First-principles data

formula, symmetry, theory, average on-site force constant of Ti [N/m], average on-site force constant of V [N/m], average on-site force constant of O [N/m]
TiVO4, Pmn21, r2SCAN+U, 326, 393, 224